Within BSE on r2SCAN, (SF$_3$)(BF$_4$) (trifluorosulfonium tetrafluoroborate) (R3, no. 146) is found to have a S K-edge linear dichroism of 2.15 Mb and an E$_{CBM}$ − E$_{peak}$ for the first S K-edge XANES peak (BSE) of 8.1 eV. Within BSE on r2SCAN, SOF$_2$ (thionyl fluoride) (Cm, no. 8) is found to have a S K-edge linear dichroism of 1.84 Mb and an E$_{CBM}$ − E$_{peak}$ for the first S K-edge XANES peak (BSE) of 7.2 eV.